[r2SCAN meta-GGA] interstitial O near the interface of amorphous Al2O3 on bixbyite In2O3(001), 2.7 Å into the amorphous Al2O3 from interface 2, bonded to 1 Al + 1 In + 1 O at charge +2, bonded to 3 Al at charge -2 (remark: one site in one model; one charge is only metastable; the defect moves or rebonds away from this site; not converged with the cell's size; its depth differs with its charge; the same calculation in HSE06 missed its lab check): (0/-2) charge-transition level measured from the valence-band top of bixbyite In2O3 = 1.91 eV, (-1/-2) charge-transition level measured from the valence-band top of bixbyite In2O3 = 1.98 eV